{"formula": "monoclinic KV2O5", "sg": "P2_1/c", "xc": "r2SCAN", "remark": "the magnetic order is undecided", "largest atomic moment [μB]": 0.64, "magnetisation [T]": 0.09, "lead of parallel spins over the best other order [meV per magnetic atom]": 0.0}
{"formula": "rhombohedral ZnGe(BO3)2", "sg": "R-3", "xc": "DD-r²SCANH with spin-orbit coupling", "excess of the least direct gap over the band gap by DD-r2SCANH [eV]": 0.12}
{"formula": "tetragonal NiPtZn2", "sg": "P4/mmm", "xc": "r2SCAN", "shear modulus [GPa]": 66, "Young's modulus [GPa]": 176}
{"formula": "orthorhombic Re3Ni2Ir", "sg": "Pmma", "case": "(001) surface, treated as non-magnetic", "xc": "r2SCAN", "work function [eV]": 5.1}